Simulation summary

When interstitial N in amorphous La2Si2O7 (mean over sites, Fermi level at the valence band's top, against N2 molecules) is calculated with hybrid DFT (HSE06) (remark: this method failed its lab check; a learned potential made the glass), the formation energy (charge +1) is 0.72 eV, the formation energy (charge 0) is 3.36 eV, the formation energy (charge -1) is 6.45 eV, the formation energy (charge -2) is 10.22 eV and the formation energy (charge -3) is 12.97 eV.

We ran r2SCAN with HSE06's shift on amorphous As39Te33Se28 (remark: a learned potential made the glass; this method failed a lab check: Tauc gap, between like materials) and found that its theoretical Tauc gap is 0.964 eV.

We ran r2SCAN+rVV10 on amorphous In0.95Al0.05O1.5 (remark: a learned potential made the glass) and found that its Cahill-Pohl minimum thermal conductivity at 300 K is 0.88 W/(m K), its Cahill-Pohl minimum thermal conductivity at high temperature is 0.98 W/(m K), its longitudinal speed of sound is 4.89 km/s and its transverse speed of sound is 2.47 km/s.

We ran r2SCAN+rVV10 on amorphous B0.64N0.29H0.07 (ρ = 3.092 g/cm³) (remark: a learned potential made the glass; the glass is under strong stress; this method failed its lab check; its conductivities tend to be low) and found that its Allen-Feldman thermal conductivity at 300 K is 2.24 W/(m K) and its thermal diffusivity at 300 K is 0.863 mm²/s.

We ran hybrid DFT (HSE06) on a manganese dopant on a silicon site in amorphous Hf0.1667Si0.1667O0.6667 (site-averaged) (remark: this method missed its lab check; a learned potential made the glass; often inside a band) and found that its vertical level above valence band (charge 0 to +1) is -0.11 eV and its vertical level below conduction band (charge 0 to +1) is 6.03 eV.

When amorphous Te42Ge24Se24As10 is calculated with r2SCAN+rVV10 (remark: a learned potential made the glass; this method failed its lab check; its conductivities tend to be low), the Allen-Feldman thermal conductivity (600 K) is 0.129 W/(m K).

We ran r2SCAN+rVV10 on amorphous Si52B48 oxynitride with 37% N (remark: a learned potential made the glass) and found that its density is 2.161 g/cm³, its Young's modulus is 76.760 GPa, its mean coordination of the cations is 3.456, its mean bond length is 1.564 Å and its formation energy is -2.001 eV/atom.

We ran r2SCAN+rVV10 on amorphous SiO2-B2O3-CaO-Al2O3 (20.9 mol% CaO, 13.4 mol% B2O3 and 2.9 mol% Al2O3, balance SiO2) (remark: a learned potential made the glass) and found that its mean Born charge (Al) is 2.66 e, its mean Born charge (B) is 2.22 e, its mean Born charge (Ca) is 2.32 e, its mean Born charge (O) is -1.65 e and its mean Born charge (Si) is 3.14 e.

We ran DFT (r2SCAN) on amorphous Al77Hf15Zr8 oxide (remark: a learned potential made the glass) and found that its static dielectric constant is 11.657.

We ran r2SCAN+rVV10 on amorphous Hf0.57Al0.43O1.34N0.29 (remark: a learned potential made the glass; this method failed its lab check; its conductivities tend to be low) and found that its Allen-Feldman thermal conductivity (600 K) is 0.993 W/(m K).

When amorphous Fe79P16Si5 is calculated with DFT (r2SCAN) (remark: a learned potential made the glass; this method failed its lab check), the vibrational thermal conductivity at 300 K is 0.87 W/(m K).

When amorphous B2O3-P2O5-Al2O3 (23 mol% P2O5 and 18 mol% Al2O3, balance B2O3) is calculated with r2SCAN+rVV10 (remark: a learned potential made the glass), the harmonic heat capacity (100 K) is 0.301 J/(g K), the harmonic heat capacity (150 K) is 0.452 J/(g K), the harmonic heat capacity (200 K) is 0.588 J/(g K), the harmonic heat capacity (250 K) is 0.707 J/(g K), the harmonic heat capacity (300 K) is 0.810 J/(g K) and the harmonic heat capacity (400 K) is 0.974 J/(g K).

When amorphous SiO2-SrO-MgO (20 mol% SrO and 17 mol% MgO, balance SiO2) is calculated with DFT (r2SCAN) (remark: a learned potential made the glass), the static dielectric constant is 6.718.

When amorphous Se69Ge26Te5 is calculated with r2SCAN+rVV10 (remark: a learned potential made the glass; this method failed its lab check; its conductivities tend to be low), the Allen-Feldman thermal conductivity at 300 K is 0.135 W/(m K) and the thermal diffusivity at 300 K is 0.109 mm²/s.

When amorphous Zr48Co30Ti13Cu9 is calculated with DFT (r2SCAN) (remark: a learned potential made the glass), the density is 7.038 g/cm³, the mean coordination is 12.237, the mean bond length is 2.910 Å and the formation energy is -0.076 eV/atom.

We ran r2SCAN with HSE06's shift on amorphous ZrO2-HfO2-Ta2O5 (33.7 mol% HfO2 and 16.3 mol% Ta2O5, balance ZrO2) (remark: a learned potential made the glass) and found that its theoretical Tauc gap is 4.797 eV and its refractive index at 633 nm is 2.148.

When Mo on Al's site in amorphous AlN is calculated with hybrid DFT (HSE06) (remark: this method missed its lab check in oxides; a learned potential made the glass), the standard deviation over sites of the vertical level above valence band (charge +3 to +2) is 0.23 eV, the standard deviation over sites of the vertical level above valence band (charge +2 to +1) is 0.17 eV, the standard deviation over sites of the vertical level above valence band (charge +1 to +2) is 0.29 eV, the standard deviation over sites of the vertical level above valence band (charge +1 to 0) is 0.56 eV, the standard deviation over sites of the vertical level above valence band (charge 0 to +1) is 0.34 eV and the standard deviation over sites of the vertical level above valence band (charge -1 to 0) is 0.24 eV.

When amorphous Si82P18 oxide is calculated with r2SCAN+rVV10 (remark: a learned potential made the glass), the electronic dielectric constant is 2.19 and the static dielectric constant is 4.11.

We ran r2SCAN+rVV10 on amorphous Hf0.79La0.21O1.7N0.13 (remark: a learned potential made the glass; this method failed its lab check; its conductivities tend to be low) and found that its Allen-Feldman thermal conductivity (600 K) is 0.879 W/(m K).

We ran hybrid DFT (HSE06) on amorphous Al2O3-SrO-SiO2 (38.2 mol% SrO and 9.2 mol% SiO2, balance Al2O3) (remark: a learned potential made the glass) and found that its theoretical gap with tail states is 5.047 eV.

When electrons trapped by the film itself in amorphous Zr0.3333O0.6667 (site-averaged) is calculated with hybrid DFT (HSE06) (remark: this method missed its lab check; a learned potential made the glass; only 3 of 6 sites gave a value; often inside a band), the vertical level above valence band (charge -1 to -2) is 5.50 eV and the vertical level below conduction band (charge -1 to -2) is -0.21 eV.

We ran r2SCAN with HSE06's shift on amorphous Bi2O3-Ta2O5-PbO (29.9 mol% Ta2O5 and 29.1 mol% PbO, balance Bi2O3) (remark: a learned potential made the glass) and found that its theoretical Tauc gap is 3.512 eV and its refractive index at 633 nm is 2.311.

We ran DFT (r2SCAN) on amorphous W56N34B10 (remark: a learned potential made the glass; this method failed its lab check) and found that its total thermal conductivity (600 K) is 6.71 W/(m K).

We ran r2SCAN+rVV10 on amorphous Hf79Sr21 oxide (remark: a learned potential made the glass) and found that its density is 8.382 g/cm³, its Young's modulus is 117.502 GPa, its mean coordination of the cations is 6.521, its mean bond length is 2.219 Å and its formation energy is -3.666 eV/atom.